Calculated properties

- CH$_{3}$CH$_{2}$NHCH$_{3}$* on Ru(0001): rev-vdW-DF2 shortest interfacial N–Ru bond, adsorbate N to surface Ru 2.25 angstrom, r(C–C) within the adsorbate 1.51 angstrom, max. C-N bond length (adsorbate) 1.49 angstrom